Computed values

r²SCAN run on skutterudite Pt4BaGe12 finished: density of states within about 0.4 eV of the Fermi level = 0.485 states/eV per atom
mBJ run on MgSiO3 post-perovskite [Cmcm] finished: calculated widest gap near the Fermi level = 6.875 eV, calculated gap between filled and empty levels = 6.875 eV; vs experiment: MgSiO3 (enstatite, Pbca): band gap = 8.8 eV (300 K, normal-incidence specular reflectance)
N12 run on In2Zn2Au4Ca3 [P-3m1] finished: density of states within about 0.4 eV of the Fermi level = 0.474 states/eV per atom
HSE06 run on Mg3BN3 [P4/mmm], (110) surface plane, thickness t = 4.4 Å finished: surface energy = 0.8 J/m²